Computed values

formula  space group  functional  remark  net magnetic moment μ [μ_B/atom]
ZrSc2Si2  P4/mbm, No. 127  r²SCAN  -  0.00
OsN4F3  Cc  r²SCAN  the magnetic order is undecided  0.00
MnCrIr2O5F3  P21/c  r2SCAN+U  -  0.00
ScTa2B4  Immm  PBE  -  0.00
Sn3CdMg5  P3m1, No. 156  r²SCAN  -  0.00
P2HCl3F2  P1, No. 1  r2SCAN+D4  -  0.00
AlYCaO4  I4mm, No. 107  PBE  -  0.00
AuLiS2  C2/m, No. 12  HSE06  -  0.00
Fe2LiRb2S4  C2/m, No. 12  r²SCAN  -  0.00
Be2AcF7  Cm, No. 8  r2SCAN+rVV10  -  0.00
CuRbF4  I4/mcm, No. 140  HSE06  -  0.00
Be2NaK3F8  P-3m1, No. 164  r²SCAN  -  0.00
Hg3TeCl4  P3, No. 143  PBE  -  0.00
PdHf  Cmcm, No. 63  PBE  -  0.00
Cs2PoCl6  P63mc  r2SCAN+rVV10  -  0.00
V4MnN5  R3m, No. 160  r²SCAN  the magnetic order is undecided  0.30
Ga2Co6Nb3Si  Immm, No. 71  r²SCAN  -  0.58
NbSiB  Cmcm, No. 63  r2SCAN+rVV10  -  0.00
ErRh2Si2  I4/mmm  PBE  4f moments left out  0.00
Ho3Al10  Immm  PBE  4f moments left out  0.00
TiGaF6  P-1, No. 2  r2SCAN+U  -  0.12
Ta2PdS5  C2/m, No. 12  r2SCAN+rVV10  -  0.00
Be2Co6TaHfB2  P6/mmm, No. 191  r²SCAN  -  0.00
K2Tl4C3O9  Cm, No. 8  r²SCAN  -  0.00